Simulation summary

| crystal | symmetry | case | theory | result |
|---|---|---|---|---|
| Si5Ge4Sn | R3m | ε_biax = -1.6% in the (0001) plane | PBE | perpendicular strain ε⊥ along the (0001) normal 0.721 % |
| InCaRbP2 | P-4m2 | ε_biax = -1.2% in the (001) plane | MACE-MPA-0 (machine-learned potential) | lowest ω_opt(Γ) (< 0 if imaginary) 44.10 cm-1 |
| SnHf2SiO8 | Imm2 | - | MACE-MPA-0 (machine-learned potential) | cell volume per atom 11.4 A^3/atom |
| Si2CGe | P3m1 | ε_biax = +1% in the (10-10) plane | PBE | c lattice constant 6.040 Å; density ρ 3.720 g/cc; mean distance to the closest neighbouring atom 2.056 Å; shortest Si nearest-neighbour distance 1.933 Å; longest Si bond length in the first coordination shell 2.079 Å; perpendicular strain ε⊥ along the (10-10) normal -0.959 % |